Q: What does r2SCAN give for TbTmO₂(OH)₂ [Pm]?
A: The electron effective mass along b is 0.41 m₀, the conduction-band effective mass along the bc-plane normal is 0.50 m₀ and the effective electron mass in the c direction is 0.55 m₀.

Task: estimate the r2SCAN result for K3CdF7 [Cm].
Answer: effective electron mass at 7° to the a* axis 7.3 m₀ and electron effective mass in a direction tilted 7 degrees from the c axis 45 m₀

Q: What does r2SCAN+rVV10 give for Cs₂Tl₂TeSe₂ [C2/m]?
A: The electron effective mass along b is 0.31 m₀, the electron effective mass at 21° from [101] is 0.67 m₀ and the electron effective mass at 7° from [10−1] is 2.1 m₀.

Q: What does r2SCAN+rVV10 give for C₁₈H₁₈OSi [P2₁]?
A: The electron effective mass along b is 13 m₀, the effective mass of electrons at an angle of 10° to the normal of the ab plane is 16 m₀ and the effective electron mass at 10° to the a direction is 33 m₀.

Task: estimate the r2SCAN result for LiPtRhO₄ [Imma].
Answer: electron effective mass along b 0.83 m₀, me* along a 0.90 m₀ and effective electron mass in the c direction 1.0 m₀

Q: What does r2SCAN give for NaTa(BO₃)₂ [R-3]?
A: The mn* parallel to the (001) plane is 1.0 m₀ and the effective electron mass in the c direction is 4.6 m₀.

Task: estimate the r2SCAN+rVV10 result for C₁₅H₁₈F₂O₄ [P2₁].
Answer: me* along a 12 m₀ and electron effective mass along b 16 m₀

Q: What does r2SCAN+rVV10 give for TlErP₂Se₆ [P2₁]?
A: The effective electron mass at 17° to the a direction is 1.0 m₀, the electron effective mass along b is 1.6 m₀ and the effective mass of electrons at an angle of 17° to the normal of the ab plane is 2.5 m₀.

Q: What does r2SCAN give for LiAg4F5 [I4]?
A: The mn* parallel to the (001) plane is 0.54 m₀ and the effective electron mass in the c direction is 1.2 m₀.

Q: What does r2SCAN+U give for Cr3V(PO4)6 [P1]?
A: The electron effective mass at 20° from [01−1] is 5.6 m₀, the electron effective mass at 17° from [1−10] is 6.5 m₀ and the electron effective mass at 8° from [101] is 16 m₀.

Task: estimate the r2SCAN result for Fr₂Li₂GeO₄ [P-1].
Answer: electron effective mass at 23° from [110] 0.32 m₀, electron effective mass in a direction tilted 17 degrees from the c axis 0.34 m₀ and electron effective mass at 9° from [1−10] 0.39 m₀

Q: What does r2SCAN give for CaCd₄F₁₀ [I4/mmm]?
A: The mn* parallel to the (001) plane is 0.44 m₀ and the effective electron mass in the c direction is 0.72 m₀.